First-principles data

[PBEsol+U] V7S8 (space group P-1): static εr = 20.3
[DFT-r2SCAN] La4Ge3S12 (space group R3c): static εr = 22.6
[DFT-r2SCAN] Zr2FeNiSb2 (space group R3m): static εr = 28.5
[r2SCAN and r2SCAN+rVV10] Ag3TaSe2S2 (space group Cmm2): static εr = 5.2